Computed values

According to DFT-PBEsol, hafnium titanium tin sulfide (HfTiSn$_2$S$_8$) (C2/m, monoclinic) has an energy of mixing ΔE$_{mix}$ (reference states: TiSnS$_4$ and HfSnS$_4$, both in space group Imma) of 2.898 meV/atom.